First-principles data

crystal, space group, case, method, heat of formation [eV atom⁻¹]
UPdSb, "P6₃/mmc, #194", -, r2SCAN+rVV10, -0.69
ZnSbO₂Cl, "P2₁/m, #11", -, HSE06+D3, -1.37
Li₂Cd₂Se₃, "P4̄m2, #115", treated as non-magnetic, r2SCAN, -1.03
Sr₂LuSbO₆, "I4/m, #87", -, r2SCAN, -2.94
NaGeO2F, Pna21, -, r2SCAN, -2.10
Sr2BC2N2(CN), C2, -, r2SCAN, -0.42
MgNiGa₂, "Fm3̄m, #225", -, r2SCAN, -0.09
Ce₂CoGe₆, "Amm2, #38", -, r2SCAN, -0.47